Computed values

amorphous InGaZnO4 generated with a cooling rate of 270 K/ps, Ga atom (with a share of the trapped electrons; neighbours O at 1.87, 1.91 and 1.91 Å; nearest metal In at 2.88 Å; 1.59 Å from the defect) at an O vacancy (charge 0; the missing O was bonded to 2 In, 1 Ga and 1 Zn; nearest metals Ga at 1.6 Å, In at 1.9 Å, Zn at 2.0 Å, In at 2.3 Å and In at 3.6 Å); HSE06 ΔSCF on r²SCAN geometries (remark: not checked against measurements; a learned potential made the glass); core-level Ga 2p binding-energy shift (relative to its element's mean in the defect-free film): -0.63 eV